Simulation summary

* F-decorated α-quartz SiO2(0001), 9.7 F per nm², etch step (*O)2SiF2 + Cl(g) → (*O)SiClF2 + *O• (Cl• breaking the Si-O back bond, from the Si side), 1.44 nm² surface cell: transition-state theory on HSE06-D3(BJ)//r2SCAN+rVV10 (remark: this method missed its lab check on barriers; semilocal DFT tends to lower or remove radicals' barriers) log10 of the rate constant of crossing the barrier in s⁻¹ (from the adsorbed state, 25 °C) -14.8, log10 of the rate constant of crossing the barrier in s⁻¹ (from the adsorbed state, 250 °C) -3.2
* Ge(111) with one Br bonded to every outermost Ge atom, etch step (*Ge)3GeBr + H2O(g) + H2O(g) → (*Ge)3Ge(OH) + HBr(g) + H2O(g) (H2O replacing Br, with a second H2O as the proton's relay), 1.25 nm² surface cell: transition-state theory on rev-vdW-DF2//r2SCAN+rVV10 (remark: r2SCAN+rVV10 missed its lab check on barriers; a higher saddle may lie on the way) log10 of the rate constant of crossing the barrier in s⁻¹ (from the adsorbed state, 25 °C) -11.2, log10 of the rate constant of crossing the barrier in s⁻¹ (from the adsorbed state, 250 °C) -2.9, log10 of the rate constant of crossing the barrier in s⁻¹ (from the adsorbed state, 600 °C) 1.3
* β-Si3N4(0001) slab with 6.0 NH2 and 6.0 NH surface sites per nm², reaction N-H* + SiMe2(OMe)2 → N-SiMe2(OMe)* + MeOH (first ligand exchange), 1.50 nm² supercell: transition-state theory on rev-vdW-DF2//r2SCAN+rVV10 (remark: r2SCAN+rVV10 missed its lab check on barriers; a higher saddle may lie on the way) log10 of the rate constant of crossing the barrier in s⁻¹ (from the adsorbed state, 100 °C) -2.9, log10 of the rate constant of crossing the barrier in s⁻¹ (from the adsorbed state, 200 °C) 0.0, log10 of the rate constant of crossing the barrier in s⁻¹ (from the adsorbed state, 300 °C) 1.8, log10 of the rate constant of crossing the barrier in s⁻¹ (from the adsorbed state, 400 °C) 3.2
* H-covered Si(001)-2×1, reaction Ga(CH3)3(g) + H* → Ga(CH3)2* + CH4(g) (exchange with a surface group; the two bonds swap partners) at a surface Ge atom next to Ge, 2.36 nm² cell: transition-state theory on rev-vdW-DF2//r2SCAN+rVV10 (remark: not checked against measurements) log10 of the rate constant of crossing the barrier in s⁻¹ (from the adsorbed state, 800 °C) 8.1, log10 of the rate constant of crossing the barrier in s⁻¹ (from the adsorbed state, 1000 °C) 8.7